Computed values

1. Hf1 N6 Ta3 in P2₁/m, neutral missing nitrogen atom (v_{N}) (site 5 of 6), pure-element reservoirs, 40-atom supercell: PET-OMat-S (machine-learned potential) defect formation enthalpy ΔHf 2.59 eV
2. Hf1 Mn1 Rh1 Ti1 in P4mm, neutral rhodium antisite on the hafnium site (Rh_{Hf}), pure-element reservoirs, 32-atom supercell: MACE-MPA-0 (machine-learned potential) defect formation enthalpy ΔHf 0.64 eV
3. Al1 C1 N1 Zr3 in P3̄m1, neutral missing carbon atom (v_{C}), pure-element reservoirs, 36-atom supercell: r²SCAN defect formation enthalpy ΔHf 2.77 eV
4. Mo1 Nb1 W4 in P3m1, neutral missing tungsten atom (v_{W}) (next to 8 W), pure-element reservoirs, 36-atom supercell: SOGGA (remark: doubtful: it includes the strain energy of another functional's geometry) defect formation enthalpy ΔHf 4.77 eV
5. Mo1 Si2 W1 in P4mm, neutral tungsten antisite on the silicon site (W_{Si}) (next to 2 Mo, 8 Si and 4 W), pure-element reservoirs, 32-atom supercell: r²SCAN defect formation enthalpy ΔHf 2.74 eV
6. C3 Ge5 Si5 Sn3 in Pm, neutral carbon antisite on the germanium site (C_{Ge}) (site 2 of 5), pure-element reservoirs, 32-atom supercell: GGA-PBEsol defect formation enthalpy ΔHf 1.60 eV
7. Zr2NiAl8 in P4/mmm, neutral Al vacancy (site 2 of 3), 33-atom cell, from the pure elements: AM05 (remark: doubtful: it includes the strain energy of another functional's geometry) defect formation enthalpy ΔHf 1.46 eV
8. Al1 Na1 P2 Se6, neutral missing aluminum atom (v_{Al}) in a sheet, pure-element reservoirs, 40-atom supercell: WC (remark: doubtful: it includes the strain energy of another functional's geometry) defect formation enthalpy ΔHf 5.17 eV
9. Ge2 Nb1 Sb2 Zr1 in P4mm, neutral niobium antisite on the zirconium site (Nb_{Zr}), pure-element reservoirs, 24-atom supercell: HSE (remark: doubtful: it includes the strain energy of another functional's geometry) defect formation enthalpy ΔHf 0.91 eV
10. Co1 Ni2 Sb1 in P4/mmm, neutral carbon interstitial (Cᵢ), pure-element reservoirs, 32-atom supercell: GGA-PBEsol defect formation enthalpy ΔHf 0.34 eV
11. I2 Zr1, neutral missing iodine atom (v_{I}) (site 1 of 2) in a sheet, 36-atom cell, I-rich growth conditions: HSE (remark: doubtful: it includes the strain energy of another functional's geometry) defect formation enthalpy ΔHf 3.14 eV
12. Co4 Hf1 Zn8 in C2/m, neutral missing zinc atom (v_{Zn}) (14-fold site), pure-element reservoirs, 26-atom supercell: HSE (remark: doubtful: it includes the strain energy of another functional's geometry) defect formation enthalpy ΔHf 1.35 eV
13. Al1 Ru6 Ti5 in Immm, neutral missing ruthenium atom (v_{Ru}) (next to 1 Al and 7 Ti), pure-element reservoirs, 24-atom supercell: r²SCAN defect formation enthalpy ΔHf 3.26 eV
14. Mo4S7Te in Cm, neutral Te interstitial, 24-atom cell, from the pure elements: rVV10 (remark: doubtful: the cells may differ in a second way, such as a distortion that only some of them made, so their differences needn't come from the stated change) defect formation enthalpy ΔHf 2.93 eV
15. C1 Ge5 Si5 Sn1 in Pmm2, neutral missing tin atom (v_{Sn}), pure-element reservoirs, 48-atom supercell: SOGGA11 (remark: doubtful: it includes the strain energy of another functional's geometry) defect formation enthalpy ΔHf -0.33 eV
16. As3 Cu1 Ir4 La2 in P4̄m2, neutral native arsenic interstitial (Asᵢ), pure-element reservoirs, 30-atom supercell: GGA-PBEsol defect formation enthalpy ΔHf 2.60 eV